| formula | symmetry | system | theory | work function φ [eV] |
|---|---|---|---|---|
| Ti₆Pb₂O (101̄0) | P3̄m1 | film 15.4 angstroms in thickness | r2SCAN | 4.1 |
| Co₃PdNi₂ (110) | P4/mmm | film 7.1 angstroms in thickness | PBEsol | 4.8 |
| Hf₂NbWC₄ (010) | C2/m | film 4.7 angstroms in thickness | r2SCAN | 3.8 |
| Ge₃Te₄ (110) | C2/m | film 11.4 angstroms in thickness | LDA | 5.0 |